DFT-HSE06 predicts that the (010) surface of KNaPdS2 (space group Cmc21) (22.0 Å film) has an electron affinity of 2.99 eV. DFT (LDA) gives an atomically thin sheet of At2Br (space group C2, monoclinic) (layer count 2) an electron affinity of 5.47 eV. EV93 gives a sheet of InSb2S4F an electron affinity of 3.58 eV. DFT-PBEsol predicts that Ba4SbTe2Cl(100) (space group I4/mmm, tetragonal) (d_slab = 10.3 Å) has an electron affinity of 2.62 eV. DFT (LDA) predicts that the (100) surface of CdHg2Se2Te (space group Cmc21) (6.6 Å film) has an electron affinity of 4.24 eV. DFT-PBEsol gives the (110) surface of BeZnS2 (space group I-42d) (3.6 Å film) an electron affinity of 2.84 eV. DFT-r2SCAN predicts that InAl2B2As5(010) (space group Cm, monoclinic) (d_slab = 3.8 Å) has an electron affinity of 3.96 eV. mBEEF predicts that Na2AgCl3(001) (space group Immm, orthorhombic) (d_slab = 11.7 Å) has an electron affinity of 2.29 eV. r2SCAN+rVV10 gives CoAsTe(001) (space group P2_13, cubic) (d_slab = 5.9 Å) an electron affinity of 4.63 eV. HISS predicts that ordered Cs0.5K0.5CdSb(11-20) (space group P-3m1, trigonal) (d_slab = 4.8 Å) has an electron affinity of 1.98 eV. DFT-PBEsol predicts that CaBiO2I(100) (space group I4mm, tetragonal) (d_slab = 9.9 Å) has an electron affinity of 3.65 eV. mBEEF gives Lu2MoO6(101) (space group I-42m, tetragonal) (d_slab = 15.4 Å) an electron affinity of 3.51 eV.